Q: What does HSE06 give for Au substituting for Pd (site 2 of 4) in NbPd9Al2 [P4/mmm] (1 in 36) (remark: doubtful: it includes the strain energy of another functional's geometry)?
A: The substitution energy is 0.2 eV.

Q: What does LDA give for a substitutional bismuth impurity at the silicon site (Bi_Si) (9-fold site) in hexagonal LaNi₆Si₄ [P6̄m2, No. 187] (site fraction 1/12) (remark: doubtful: it includes the strain energy of another functional's geometry)?
A: The substitution energy is 2.7 eV.